Ti2NbVN4 in Pmmm, -2% biaxial strain in the (001) plane
functional: r²SCAN
longest distance from N to its first shell of neighbours: 2.180 Å
strain normal to the (001) plane: 1.621 %

orthorhombic LuSc2N3 in Immm, +0.8% uniaxial strain along [001]
functional: GGA-PBE
longest distance from N to its first shell of neighbours: 2.348 Å
mean transverse strain: -0.143 %

monoclinic In2GaAlN4 in Cm, +2.25% uniaxial strain along [100]
functional: GGA-PBE
longest distance from N to its first shell of neighbours: 2.200 Å
mean transverse strain: -0.595 %

monoclinic Ge2SiN4 in Pm, +3% biaxial strain in the (001) plane
functional: GGA-PBEsol
longest distance from N to its first shell of neighbours: 1.891 Å
strain normal to the (001) plane: -2.419 %

monoclinic Ga3P2N in Cc, +3% uniaxial strain along [100]
functional: GGA-PBEsol
longest distance from N to its first shell of neighbours: 2.035 Å
mean transverse strain: -0.680 %

monoclinic ZrTi7N8 in P2/m, +2.4% uniaxial strain along [001]
functional: GGA-PBEsol
longest distance from N to its first shell of neighbours: 2.218 Å
mean transverse strain: -0.613 %

orthorhombic YSc5N6 in Pmmm
functional: r²SCAN
longest distance from N to its first shell of neighbours: 2.368 Å

orthorhombic Ga3AlN2As2 in Cmm2, -2% biaxial strain in the (001) plane
functional: GGA-PBEsol
longest distance from N to its first shell of neighbours: 2.049 Å
strain normal to the (001) plane: 2.294 %

monoclinic SnGeSi4N8 in Pm, -1.5% uniaxial strain along [001]
functional: GGA-PBEsol
longest distance from N to its first shell of neighbours: 1.997 Å
mean transverse strain: 0.395 %

monoclinic Y6ScGaN8 in P2/m, +1.2% biaxial strain in the (001) plane
functional: GGA-PBEsol
longest distance from N to its first shell of neighbours: 2.459 Å
strain normal to the (001) plane: -0.637 %

Nb7MoN8 in Pmm2, -1.6% biaxial strain in the (010) plane
functional: GGA-PBE
longest distance from N to its first shell of neighbours: 2.224 Å
strain normal to the (010) plane: 0.934 %

Y2ScInN4 in C2/m, +1% biaxial strain in the (100) plane
functional: GGA-PBE
longest distance from N to its first shell of neighbours: 2.453 Å
strain normal to the (100) plane: -0.505 %

monoclinic Ti3Hf2C2N3 in Cm, -1.5% biaxial strain in the (010) plane
functional: GGA-PBEsol
longest distance from N to its first shell of neighbours: 2.224 Å
strain normal to the (010) plane: 0.855 %

monoclinic Sc4N3F3 in C2, -2% uniaxial strain along [100]
functional: GGA-PBEsol
longest distance from N to its first shell of neighbours: 2.279 Å
mean transverse strain: 0.935 %

TiMoN2 in C2/m, +0.8% biaxial strain in the (100) plane
functional: GGA-PBEsol
longest distance from N to its first shell of neighbours: 2.176 Å
strain normal to the (100) plane: -0.588 %

monoclinic HfTaNb2N4 in C2/m, +1% uniaxial strain along [100]
functional: GGA-PBE
longest distance from N to its first shell of neighbours: 2.382 Å
mean transverse strain: -0.335 %